DFT results

Al2LaCa (space group P21/m) | r2SCAN | density ρ 3.70 g/cm^3 | energy of cohesion 3.67 eV/atom | DOS at the Fermi level 0.66 per eV per atom